DFT results

compound & space group & system & functional & remark & result \\
\hline
Pca2₁ Hf$_{0.5}$Zr$_{0.5}$O$_2$ & - & lattice-matched to the polar phase's (001) plane under 0% biaxial strain, own minimum-energy orientation, cation disorder from a single Hf$_{16}$Zr$_{16}$O$_{64}$ SQS & DFT-r2SCAN & not checked against measurements & shortest edge of the pseudocubic cell 5.051 Å; middle edge of the pseudocubic cell 5.078 Å; longest edge of the pseudocubic cell 5.267 Å \\
acid dissociation [Ta(O$_2$)(OH)$_4$(H$_2$O)]⁻ ⇌ [Ta(O$_2$)(OH)$_5$]²⁻ + H⁺ in aqueous solution & - & ligand, in any protonation state: peroxide & r2SCAN-D4/SMD//B3LYP-D4 with 12 explicit outer waters & the same calculation in ωB97M-V/SMD missed its lab check; the method's mean absolute error on like measurements is 2.6 log units & pKa at 25 °C 4.1 \\
O-modified Cl:Si$_{0.5}$Ge$_{0.5}$(100)-(2×1) (3.3 O adsorbed per nm², initially one Cl per dimer atom) & - & removal of one surface atom as SiCl(g), lateral cell area of 1.23 nm² & HSE06//r2SCAN+rVV10 & not checked against measurements; a rebuilt layer, which a real surface needn't reach; an upper bound; one random arrangement of the alloy & removal energy (at the easiest site found, with any ligands taken from the surface) 5.43 eV \\
D022 tantalum trialuminide & I4/mmm & tetragonal D0_22-ordered, space group I4/mmm (No. 139) & DFT-r2SCAN & not checked against measurements & share of the Fermi surface area (closed electron pockets) 45 %; share of the Fermi surface area (closed hole pockets) 54 % \\
SiH$_2$Cl$_2$–ScSi(010) adsorption system (scandium/silicon surface termination, Miller indices in the c < a < b setting) & - & - & RPBE//rev-vdW-DF2 & the same calculation in rev-vdW-DF2 missed its lab check on binding energies; some starts fell apart, so it may be short-lived & harmonic free energy of adsorption at 10 Pa (200 °C) -0.39 eV; harmonic free energy of adsorption at 10 Pa (300 °C) -0.16 eV; harmonic free energy of adsorption at 10 Pa (400 °C) 0.07 eV \\
NH$_2$ adsorbed on the Pt (111) facet & - & - & rev-vdW-DF2 & this method missed its lab check & formation energy (against NH3(g) and H2(g)) -0.17 eV \\
a-InGaZnO (In:Ga:Zn = 5:1:6) & - & Ga atom (bonded to 4 O; 3.32 Å from the defect) at interstitial H (charge +1; as a hydroxyl; nearest metals Zn at 2.6 Å, Zn at 2.6 Å, In at 2.6 Å, Zn at 2.8 Å and Zn at 2.8 Å) & LAK on r2SCAN geometries & such values missed their lab check; a learned potential made the glass; includes a lasting rearrangement of the glass & quadrupole coupling C_Q of ⁷¹Ga 17.9 MHz \\
(001) silicon with a Si$_4$O$_5$N$_2$ overlayer & - & Si dangling bond (backed by three Si, a model of the Pb1 centre) near the interface, 1.0 Å into the Si from interface 2, total charge 0, reaction: among the atoms of Si-F + H2O, a step that breaks Si-F and Si-O and forms Si-O and Si-F & RPBE & one path at one site in one model; a more direct path may be much lower; not checked against measurements & forward barrier 2.35 eV; reverse barrier 1.52 eV \\
clean ruthenium (0001) versus OH-terminated amorphous HfO$_2$ (6.7 OH/nm²) & - & initial uptake of HfI4 after the inhibitor butanal (100 Pa; a full layer wherever it stays), P$_{prec}$ = 10 Pa & transition-state theory on r2SCAN+rVV10 (no better than guessing on published processes) & this method missed its lab check on sticking probabilities; first steps on ideal surfaces, not a film's selectivity; one patch of a glass that a learned potential made; this approach missed its lab check on selectivity; uptake on HfO2 is rough; uptake on Ru(0001) is rough & log10 of the uptake rate on Ru(0001) over that on HfO2 (150 °C) -2.5; log10 of the uptake rate on Ru(0001) over that on HfO2 (250 °C) -3.0 \\
underdense amorphous InGaZnO$_4$ of density 5.24 g/cm³ & - & O atom (bonded to 1 In, 1 Ga and 1 Zn; 3.37 Å from the defect) at an O vacancy (charge 0; the missing O was bonded to 1 In and 3 Zn; nearest metals Zn at 1.8 Å, In at 1.9 Å, Zn at 2.3 Å and Zn at 2.7 Å) & DFT-r2SCAN & not checked against measurements; a learned potential made the glass; with the core hole its sign may differ & initial-state O 1s binding-energy shift (relative to its element's mean in the defect-free film) -0.67 eV; initial-state O 1s binding-energy shift (relative to the same atom without the defect) -0.06 eV \\
clean NiSi(010) (Pnma setting, b the shortest axis) & - & N atom (bonded to 2 Si and 2 Ni of the surface) of adsorbed atomic N, adsorbed at a surface density of 0.89 × 10¹⁴ per cm² & r2SCAN ΔSCF on r2SCAN+rVV10 geometries & its lab check passed, but had no case like this; the thin slab distorts; the surface is metastable, as it has a lower form & core-level N 1s binding energy (from the Fermi level, calibrated to one measured line) 396.60 eV \\
surface reaction Hf(N(CH$_3$)$_2$)4(ads) → Hf(N(CH$_3$)$_2$)3(ads) + N(CH$_3$)$_2$(ads) on HfN(100) with mixed Hf/N termination & - & - & harmonic transition-state theory on RPBE//rev-vdW-DF2 & the program warned about an electronic state & log10 of the forward rate constant in s⁻¹ (200 °C) 7.1; log10 of the forward rate constant in s⁻¹ (300 °C) 8.1; log10 of the forward rate constant in s⁻¹ (400 °C) 8.9; log10 of the backward rate constant in s⁻¹ (300 °C, per site at unit coverages) -0.9; log10 of the reaction probability per collision from the gas (300 °C) -14.6 \\
a-InGaZnO (In:Ga:Zn = 1:1:4) & - & O atom (neighbours Ga at 1.82 Å (which has 4 O), Zn at 1.98 Å (4 O), Zn at 1.99 Å (4 O); 2.93 Å from the defect) at an O vacancy holding one H (charge -1; as H on metal; the missing O was bonded to 1 In, 1 Ga and 2 Zn; nearest metals Zn at 1.6 Å, In at 1.6 Å, Zn at 2.1 Å, Zn at 2.4 Å and Ga at 2.9 Å) & HSE06 on r2SCAN geometries & such values missed their lab check; a learned potential made the glass; it may ionize in a larger cell; metals trap two of the electrons, and in HSE06 such forms are almost never as stable as charge +1; the sign means little, as η is near 1 & quadrupole coupling C_Q of ¹⁷O -3.62 MHz; field-gradient asymmetry η 0.94 \\
gaseous RuCp & - & name: (cyclopentadienyl)ruthenium & ωB97M-V//ωB97X-D3(BJ) & not checked against measurements & adiabatic ionization energy 5.74 eV; vertical electron affinity 0.32 eV \\
one additional N atom incorporated in an amorphous Ti$_{37}$Al$_{27}$C$_{36}$ matrix & - & ensemble average over cells, strongest binding site half occupied when equilibrated with ideal N$_2$ gas & RPBE on rescaled r2SCAN geometries & not checked against measurements; the glass itself settled at a site, which makes this unsure; a learned potential made the glass & log10 of the gas pressure in bar (25 °C) -44.6; log10 of the gas pressure in bar (100 °C) -33.9; log10 of the gas pressure in bar (400 °C) -14.9 \\
gaseous SiCl3(NSi2H6) & - & NSi2H6: disilylamido & PBE0-D3(BJ) & - & dipole moment 1.51 D; HOMO energy -8.28 eV; calculated HOMO-LUMO gap 7.66 eV; zero-point energy 166.6 kJ/mol; standard entropy at 298 K 442 J/(mol K); harmonic wavenumber of the strongest infrared band 917 cm-1 \\